When aniline adsorbed on amorphous WO₃, OH coverage 4.1 nm⁻² (native WOx model) (1.46 nm² supercell) is calculated with transition-state theory on r2SCAN+rVV10 (remark: not checked against measurements; one patch of a glass that a learned potential made), the Ea(molecular desorption, 250 °C) in the Arrhenius rate law is 1.00 eV, the log10(ν_des / s⁻¹) for desorption of the intact molecule at 250 °C is 17.7, the log10 of the rate coefficient for molecular desorption in s⁻¹ at 150 °C is 5.8, the log10 of the rate coefficient for molecular desorption in s⁻¹ at 250 °C is 8.1, the log10 of the rate coefficient for molecular desorption in s⁻¹ at 350 °C is 9.7 and the log10 of the rate coefficient for molecular desorption in s⁻¹ at 450 °C is 10.7.
We ran r2SCAN-D4//ωB97X-D3(BJ) on the gas-phase reaction H2O + SiH(NH2)3 → H2 + Si(OH)(NH2)3 (second reactant: a molecular model of a hydride on nitride; surface modeled: silicon nitride) (remark: not checked against measurements) and found that its heat of reaction ΔH at 298 K is -114.1 kJ mol⁻¹.